Compound	Symmetry	Method	Density ρ [g cm⁻³]	Signed distance to the hull of all other phases (positive above) [meV atom⁻¹]
Ru2VO6	P21	r²SCAN+U	6.26	13